First-principles data

compound; space group; system; theory; remark; result
isolated system of one neutral cobalt atom and one neutral tantalum atom; -; most stable electronic state found; scalar-relativistic r2SCAN; -; "energy of the next electron configuration found above the lowest (0.9 Å apart) 0.59 eV; energy of the next electron configuration found above the lowest (1 Å apart) 0.43 eV; energy of the next electron configuration found above the lowest (1.1 Å apart) 0.18 eV; energy of the next electron configuration found above the lowest (1.3 Å apart) 0.15 eV; energy of the next electron configuration found above the lowest (1.4 Å apart) 0.16 eV; energy of the next electron configuration found above the lowest (1.5 Å apart) 0.17 eV"
CsCl-type IrAl(110) / about 10 Å of melt-quenched TaN / CsCl-type IrAl(110) junction; -; energetically most favorable of 3 small supercell samples, bottom-to-top layer order, in-plane alignment with close-packed rows parallel; LAK + Landauer transport; "the same calculation in r2SCAN missed its lab check on sharp joins of pure metals; a learned potential made the glass"; "specific resistance 20.8 fΩ m²; mean electron reflection probability 85.4 %; Landauer conductance per area 0.04100 ×10¹⁵ S/m²"
Ru2Si; Pnma; Si on Ru's site paired with one Ru vacancy; r2SCAN meta-GGA; "this method missed its lab check on diffusion in compounds; a lower path may exist"; "migration barrier (along a) 1.52 eV; activation energy of diffusion, formation plus migration (along a, stoichiometric crystal at 300 °C) 3.74 eV; migration barrier (along b) 1.32 eV; activation energy of diffusion, formation plus migration (along b, stoichiometric crystal at 300 °C) 3.54 eV; migration barrier counted from the lowest metastable state on its path (along b) 1.08 eV; migration barrier (along c) 1.52 eV"
In–N bond cleavage in InCl2(H2O)-NH2 (a cluster model of InN) by HBr in aqueous solution; -; pathway with the new ligand coordinating to the metal first, 3 additional explicit waters, preformed etchant complex at 1 mol/L; ωB97M-V/SMD//B3LYP-D4; "this method missed its lab check; the metal has fewer neighbors than in many solids, so may react far more easily than its film; the metal may hold too few waters; ωB97M-V's barriers on metals are below measured ones"; "Gibbs energy barrier at 25 °C (largest rise from the reactants or any minimum reached first) 51.4 kJ/mol; log10 of the Eyring rate per bond in s⁻¹ (25 °C, 1 mol/L of preassociated etchant) 3.8"
low-density amorphous InGaZnO4 (5.53 g/cm³); -; "Ga atom (bonded to 4 O; 3.88 Å from the defect) at an O vacancy holding two H (charge 0; as two H on metals; the missing O was bonded to 3 In and 1 Ga; nearest metals Ga at 1.9 Å, In at 2.3 Å, In at 2.4 Å, In at 2.8 Å and In at 3.6 Å)"; r2SCAN meta-GGA; "such values missed their lab check; a learned potential made the glass; includes a lasting rearrangement of the glass"; "quadrupole coupling C_Q of ⁷¹Ga 21.0 MHz; field-gradient asymmetry η 0.75"
amorphous phase of In-Ga-Zn-O with 4:2:3 cation stoichiometry; -; "Zn atom (bonded to 4 O; 3.32 Å from the defect) at an O vacancy (charge +2; the missing O was bonded to 1 In, 1 Ga and 1 Zn; nearest metals Zn at 2.2 Å, In at 2.2 Å, Ga at 2.3 Å, Zn at 3.3 Å and In at 3.4 Å)"; r2SCAN meta-GGA; "not checked against measurements; a learned potential made the glass; without the cell's charged background, about 0.2 eV higher per unit of positive charge; with the core hole its sign may differ"; "initial-state Zn 1s binding-energy shift (relative to its element's mean in the defect-free film) 0.26 eV; initial-state Zn 1s binding-energy shift (relative to the same atom without the defect) 0.08 eV"
SiMe3(NHSiMe3) adsorbed on amorphous SiO2 with 2.1 OSiMe3 and 2.1 OH per nm²; -; molecular adsorbate, areal density 0.69 nm⁻²; HSE06-D3//r2SCAN+rVV10; "not checked against measurements; one small patch, and a learned potential made the glass; the surface is metastable, as it has a lower form"; adsorption energy (negative if bound) -0.89 eV
ruthenium monoaluminide; No. 221; Cr substitutional on Al; r2SCAN + defect scattering theory; "not checked against measurements; it's magnetic in only some functionals; its electronic state is unsure"; residual resistivity in the dilute limit 5.26 μΩ cm per at.%
uncovered amorphous HfO2 surface; -; "etch step *OH + *OH → *O + H2O(g) (H2O forming from OH and a neighbouring OH; once the site has reacted with 2 HBr), 1.19 nm^2 surface supercell"; rev-vdW-DF2//r2SCAN+rVV10; "not checked against measurements; one patch of a glass that a learned potential made; the initial surface may have a lower form"; "activation barrier 1.22 eV; reverse barrier (from the adsorbed products) 0.74 eV; overall barrier (largest rise from any state to a later one, desorption included) 1.57 eV"
gas-phase dissociative ionization e⁻ + SiF2(OSiMe3) → SiF2⁺ + OSiMe3 + 2 e⁻; -; -; r2SCAN-D4//ωB97X-D3(BJ); not checked against measurements; thermochemical threshold energy at 0 K 14.30 eV
zinc-blende carborundum; -; Ti substitutional on C, 1×10²⁰ cm⁻³ defects in the +2 charge state, Ti displaced on relaxation into an interstitial–vacancy-like pair, without phonon–carrier scattering; HSE06 (partly with r2SCAN force constants) + T-matrix and Boltzmann transport; "the same calculation in r2SCAN missed its lab check on dopants that give free carriers; the defect's scattering is probably a little low; from a small supercell, whose images affect the defect strongly"; "mean phonon-defect scattering rate from the force-constant change alone (2 THz) 0.40 ns⁻¹; mean phonon-defect scattering rate from the force-constant change alone (3 THz) 2.5 ns⁻¹; mean phonon-defect scattering rate from the force-constant change alone (4 THz) 11 ns⁻¹; mean phonon-defect scattering rate from the force-constant change alone (6 THz) 180 ns⁻¹; mean phonon-defect scattering rate from the force-constant change alone (8 THz) 230 ns⁻¹; mean phonon-defect scattering rate from the force-constant change alone (12 THz) 210 ns⁻¹"
CF adsorbed on bare α-Al2O3(0001); -; coverage 0.73 per nm², intact; RPBE-D3//r2SCAN+rVV10; "not checked against measurements; at best metastable, as a reacted form is lower in r2SCAN+rVV10"; adsorption energy (negative if bound) -1.48 eV